{"formula": "hcp Rh", "sg": "P6₃/mmc", "case": "(0001) face, t_film = 11.0 Å", "xc": "PBE", "work function φ [eV]": 5.2, "measured": "Rh (Fm-3m): work function 4.98 eV (thermionic)"}